DFT results

r2SCAN+rVV10//rev-vdW-DF2 gives the reaction CH3OH* → CH3* + OH* on Mo(110) precovered with 10.7 F per nm² (1.12 nm² cell) (remark: the same calculation in rev-vdW-DF2 missed its lab check on clean surfaces' barriers; the layer has a lower arrangement that the search missed; counts from the reactant's rearranged layer; the top may be too high, as its layer is in a higher form than the reactant's) a reverse reaction barrier with respect to separately adsorbed products of 2.54 eV and a TS energy shift, covered minus clean surface, gas-referenced of -0.42 eV. rev-vdW-DF2 gives dissociation of adsorbed HF into F* and H* on Ir(211) at a F precoverage of 14.6 nm⁻² (slab area 1.09 × 10⁻¹⁴ cm² per cell) (remark: this method missed its lab check on clean surfaces' barriers; the layer rearranges into a higher form than its reference, and a lower one may exist; the layer has a lower arrangement that the search missed; only an estimate, as no saddle converged) a reverse reaction barrier with respect to separately adsorbed products of 0.46 eV. optB88-vdW//rev-vdW-DF2 predicts that the reaction HCOOH* → HCO* + OH* on Ru(10-15) precovered with 0.6 cymene per nm² (1.69 nm² cell, cymene: p-cymene) (remark: the same calculation in rev-vdW-DF2 missed its lab check on clean surfaces' barriers; the search may have missed a lower arrangement of the layer) has a reverse reaction barrier with respect to separately adsorbed products of 1.28 eV. r2SCAN+rVV10//rev-vdW-DF2 predicts that the reaction SiH4* + Cl* → SiH3* + HCl* on Rh(111) precovered with 6.0 Cl per nm² (slab area 1.01 × 10⁻¹⁴ cm² per cell) (remark: the same calculation in rev-vdW-DF2 missed its lab check on clean surfaces' barriers; a bond is so stretched that an adsorbate may be little more than its pieces; an adsorbed state may be short-lived; the slab's lower magnetic state isn't used) has a reverse reaction barrier with respect to separately adsorbed products of 0.89 eV.